DFT results

Crystal, Symmetry, Case, Theory, Result
YRh₂PtB, "P2/m, No. 10", "hafnium replacing yttrium, 1/6 substitution", DFT-r2SCAN, substitution energy 0.80 eV
SrLaAuSTe₂(010) slab, "Cmcm, No. 63", slab thickness = 21.6 Å, DFT-HSE06, γ_surf 0.52 J m-2
Zr₃Ir, "C2, No. 5", -, DFT-HSE06, density of states within about 0.4 eV of the Fermi energy 0.869 states/eV per atom
ScAgTe₂, "P3̄m1, No. 164", -, PET-OMAD-S (machine-learned potential), atomic volume 25.1 Å^3/atom